Simulation summary

Within PET-MAD-S 1.6 (machine-learned potential), ordered In₀.₅Al₁.₅NP [P3m1] is found to have an E_form of -0.54 eV per atom. Within LDA, FeNi₇ [P6̄m2] (remark: doubtful: it includes the strain energy of another functional's geometry) is found to have an E_form of 0.02 eV per atom. CoNiZn₂ [Fm3̄m] was studied in vdW-DF2 (remark: doubtful: it includes the strain energy of another functional's geometry), where its E_form equals -0.07 eV per atom. Within r2SCAN, Co7Pd4Ni3 [P3m1] is found to have an E_form of 0.06 eV per atom.